Computed values

## CrB (chromium monoboride) [Cmcm], strained +3% in shear between [001] and [100]
HSE06 hybrid DFT results
near-Fermi-level density of states (DOS, window half-width ≈ 0.2 eV): 0.415 states/eV per atom
⟨vF⟩: 4.885 10⁵ m/s
strain energy: 7.205 meV per atom
shear stress τ: 9.554 GPa

## Cd₃STe₂ [Imm2]
HSE06 hybrid DFT results
remark: doubtful: it includes the strain energy of another functional's geometry
formation energy: -0.61 eV/atom

## NbCrN [P4/nmm], -0.8% biaxial strain in the (100) plane
DFT (PBEsol) results
calculated band-gap energy: 0.00 eV

## InGa₅Te₃Se₃ [Cm]
PET-OMat-S+D3(BJ) (machine-learned potential) results
lowest zone-center optical phonon frequency (negative if imaginary): 38.51 cm-1